First-principles data

Task: estimate the HSE06 on r2SCAN geometries result for a Ga atom (neighbours O at 1.79, 1.80 and 1.90 Å; H at 1.62 Å; nearest metal Zn at 3.00 Å; 1.62 Å from the defect) at an O vacancy holding two H (charge 0; as two H on metals; the missing O was bonded to 2 Ga and 1 Zn; nearest metals Ga at 1.7 Å, Ga at 1.9 Å, Zn at 2.0 Å, Zn at 3.8 Å and In at 3.9 Å) in InGaZnO4 with an amorphous structure (remark: such values missed their lab check; a learned potential made the glass; the sign means little, as η is near 1).
Answer: gallium-71 quadrupolar coupling C_Q 17.7 MHz and asymmetry parameter η of the electric field gradient tensor 0.99

Task: estimate the r²SCAN result for a Ga atom (bonded to 5 O at 1.87 to 2.02 Å) in a-Ga-Zn-O (cation ratio Ga:Zn = 2:1) (melt-quench model no. 2, without defects) (remark: such values missed their lab check; a learned potential made the glass).
Answer: gallium-71 quadrupolar coupling C_Q -10.0 MHz and asymmetry parameter η of the electric field gradient tensor 0.62

Task: estimate the r²SCAN result for a Ga atom (bonded to 4 O; 3.89 Å from the defect) at an O vacancy (charge +2; the missing O was bonded to 3 Ga; nearest metals Ga at 2.3 Å, Ga at 2.4 Å, Ga at 2.7 Å, Ga at 3.0 Å and Ga at 3.3 Å) in Ga2O3 with an amorphous structure (remark: such values missed their lab check; a learned potential made the glass).
Answer: gallium-71 quadrupolar coupling C_Q 10.8 MHz and asymmetry parameter η of the electric field gradient tensor 0.78

Q: What does HSE06 on r2SCAN geometries give for a Ga atom (bonded to 4 O; 3.51 Å from the defect) at an O vacancy holding two H (charge 0; as two H on metals; the missing O was bonded to 2 In, 1 Ga and 1 Zn; nearest metals In at 1.6 Å, Ga at 1.8 Å, Zn at 2.7 Å, In at 3.3 Å and Ga at 3.8 Å) in amorphous In-Ga-Zn oxide (In:Ga:Zn = 1:3:2) (remark: such values missed their lab check; a learned potential made the glass; the structure isn't a minimum in HSE06; includes a lasting rearrangement of the glass)?
A: The gallium-71 quadrupolar coupling C_Q is 21.7 MHz.

Task: estimate the r²SCAN result for a Ga atom (bonded to 5 O; 3.74 Å from the defect) at interstitial H (charge -1; as H on metal; nearest metals In at 1.9 Å, In at 1.9 Å, Ga at 2.7 Å, Ga at 2.8 Å and Ga at 3.3 Å) in a-In-Ga-O (cation ratio In:Ga = 1:2) (remark: such values missed their lab check; a learned potential made the glass; usually not the lowest form at this charge).
Answer: gallium-71 quadrupolar coupling C_Q -10.3 MHz and asymmetry parameter η of the electric field gradient tensor 0.84

Task: estimate the LAK on r2SCAN geometries result for a Ga atom (bonded to 4 O; 3.78 Å from the defect) at an O vacancy holding one H (charge -1; as H on metal; the missing O was bonded to 2 In and 1 Ga; nearest metals In at 1.8 Å, In at 2.1 Å, Ga at 2.1 Å, In at 3.7 Å and Ga at 3.7 Å) in amorphous In-Ga oxide (In:Ga = 1:1) (remark: such values missed their lab check; a learned potential made the glass; metals trap two of the electrons, and in HSE06 such forms are almost never as stable as charge +1).
Answer: gallium-71 quadrupolar coupling C_Q 21.6 MHz

Task: estimate the LAK on r2SCAN geometries result for a Ga atom (bonded to 4 O at 1.77 to 1.88 Å) (the higher in coupling of 2 such) in a-Ga-Zn-O (cation ratio Ga:Zn = 5:1) (melt-quench model no. 2, without defects) (remark: such values missed their lab check; a learned potential made the glass).
Answer: gallium-71 quadrupolar coupling C_Q -20.5 MHz

Q: What does LAK on r2SCAN geometries give for a Ga atom (bonded to 5 O; 2.73 Å from the defect) at interstitial H (charge +1; as a hydroxyl; nearest metals Zn at 2.5 Å, Ga at 2.5 Å, In at 2.6 Å, Ga at 2.7 Å and In at 2.8 Å) in amorphous 2:1:1 indium-gallium-zinc oxide (remark: such values missed their lab check; a learned potential made the glass)?
A: The gallium-71 quadrupolar coupling C_Q is 18.4 MHz.